We ran rVV10 on C12H8AgN5S3 (space group C2) (remark: doubtful: it relaxed to a cell whose proportions differ from the given one's by over 8%) and found that its electronic DOS in a window of about ±0.4 eV centered on the Fermi energy is 0.084 states/eV per atom.